First-principles data

Task: estimate the r2SCAN+rVV10 result for PN4H8I [P4/nbm].
Answer: me* in the ab plane 0.41 mₑ and conduction-band effective mass along c 0.45 mₑ

Task: estimate the DFT-r2SCAN result for CdGeAsP [Cc].
Answer: me* at 10° from the ab-plane normal 0.058 mₑ, effective electron mass at 10° to the a direction 0.074 mₑ and electron effective mass along b 0.074 mₑ